the reaction N2O* → NO* + N* on Rh(111) precovered with 2.5 Me-amd per nm², 1.57 nm² cell, Me-amd: N,N'-dimethylacetamidinate by harmonic transition-state theory on r²SCAN+rVV10//rev-vdW-DF2 (remark: the same calculation in rev-vdW-DF2 missed its lab check on clean surfaces' barriers; the slab's lower magnetic state isn't used) -> log10(k1/s⁻¹), forward step, T = 200 °C 10.5, log10(k1/s⁻¹), forward step, T = 300 °C 10.8, log10(k1/s⁻¹), forward step, T = 400 °C 11.0, common logarithm of the rate constant of the back reaction in s⁻¹ per site, at 300 °C and unit coverages -6.2, log10 of the probability of reaction per impinging gas molecule at 300 °C, provided the layer does not block it 0.0
the reaction Ru(C2H5)Cp(CO)2* + O* → Ru(cyclo[CCHCHCHCH])(C2H5)(CO)2* + OH* on Ru(0001) precovered with 5.0 O per nm², 1.59 nm² cell by harmonic transition-state theory on RPBE//rev-vdW-DF2 (remark: may be too fast, as any rise to the separated fragments isn't counted) -> base-10 logarithm of the per-site forward rate constant in s⁻¹ at 200 °C and unit coverages 2.3